According to HSE06 (partly with r²SCAN force constants) + T-matrix and Boltzmann transport, interstitial H in zinc-blende InP (defect charge -1, carrier-phonon scattering not included) (remark: the same calculation in r2SCAN missed its lab check on dopants that give free carriers; the defect's scattering is probably a little low; rough, as an atom is too loosely held to be harmonic; rough, as it relaxed to another structure than r2SCAN's; that move may be an artifact of one k-point) has a k_L (300 K, defect conc. 1e17 cm⁻³) of 71.1 W m-1 K-1, a phonon thermal conductivity at 300 K and a defect density of 1 × 10¹⁸ cm⁻³ of 66.8 W m-1 K-1, a lattice thermal conductivity (LTC) with 1 × 10^19 defects/cm^3 at T = 300 K of 48.3 W m-1 K-1, a κ_L at 300 K with 1 × 10²⁰ defects/cm³ of 20.8 W m-1 K-1 and a κ_lat(300 K) at a defect concentration of 1×10²¹ cm⁻³ of 5.08 W m-1 K-1.

At the PBEsol (partly with r²SCAN force constants) + T-matrix and Boltzmann transport level, Ni substituting for Al in α-Al2O3 (charge state +1, free-carrier scattering neglected, defect concentration 1 × 10²⁰ cm⁻³, directionally averaged) (remark: the same calculation in r2SCAN missed its lab check on dopants that give free carriers; the defect's scattering is probably a little low) shows a lattice contribution to thermal conductivity at 300 K including boundary scattering with L_b = 20 nm of 11.7 W m-1 K-1, a lattice contribution to thermal conductivity at 300 K including boundary scattering with L_b = 100 nm of 19.2 W m-1 K-1 and a lattice contribution to thermal conductivity at 300 K including boundary scattering with L_b = 1000 nm of 28.1 W m-1 K-1.

At the r²SCAN + T-matrix and Boltzmann transport level, Na substituting for Ga in β-Ga2O3 in C2/m, No. 12 (direction-averaged, octahedral Ga position, defect charge -2, N_defect = 1 x 10^20 cm^-3, carrier scattering of phonons omitted) (remark: this method missed its lab check on dopants that give free carriers; the defect's scattering is probably a little low) shows a lattice thermal conductivity at 300 K with defect scattering from force-constant changes only of 16.0 W m-1 K-1.

At the r²SCAN + T-matrix and Boltzmann transport level, F substituting for As in zinc-blende AlAs in F-43m, No. 216 (q = +2, F relaxed off-site, no electron–phonon scattering, defect density 1e20 cm⁻³) (remark: this method missed its lab check on dopants that give free carriers; the defect's scattering is probably a little low) shows a lattice thermal conductivity at 300 K with defect scattering from force-constant changes only of 24.9 W m-1 K-1.

According to r²SCAN + T-matrix and Boltzmann transport, Mo substituting for Zn in wurtzite ZnO in P63mc, No. 186 (+4 charge state, 1 × 10²⁰ defects per cm³, excluding phonon scattering by free carriers) (remark: this method missed its lab check on dopants that give free carriers; the defect's scattering is probably a little low; the change in the bonds probably reaches beyond the atoms calculated; rough, as a distortion around the defect is nearly unstable) has a 300 K lattice thermal conductivity k_⊥c of 17.1 W m-1 K-1 and a lattice thermal conductivity along the c axis at 300 K of 18.4 W m-1 K-1.

According to r²SCAN + T-matrix and Boltzmann transport, interstitial Ni in 4H-SiC (4H structure, charge-neutral defects, mean over crystallographic directions) (remark: this method missed its lab check; rough, as it's largely extrapolated to long waves) has a κ_lat(300 K) at a defect concentration of 1×10²¹ cm⁻³ of 76.1 W m-1 K-1.

According to PBEsol (partly with r²SCAN force constants) + T-matrix and Boltzmann transport, Se substituting for O in bixbyite In2O3 (neutral, defect concentration 1 × 10²⁰ cm⁻³) (remark: the same calculation in r2SCAN missed its lab check) has a lattice contribution to thermal conductivity at 300 K including boundary scattering with L_b = 20 nm of 3.12 W m-1 K-1, a lattice contribution to thermal conductivity at 300 K including boundary scattering with L_b = 100 nm of 4.82 W m-1 K-1 and a lattice contribution to thermal conductivity at 300 K including boundary scattering with L_b = 1000 nm of 7.89 W m-1 K-1.

At the r²SCAN + T-matrix and Boltzmann transport level, Sn substituting for In in ZnInGaO4 in R3m, No. 160 (ordered cell, defect charge +1, defect density 1e20 cm⁻³, scattering by free carriers not included) (remark: this method missed its lab check on dopants that give free carriers; the defect's scattering is probably a little low; the real, disordered material conducts heat much less well) shows a 300 K lattice thermal conductivity k_⊥c of 26.5 W m-1 K-1 and a lattice thermal conductivity along the c axis at 300 K of 19.3 W m-1 K-1.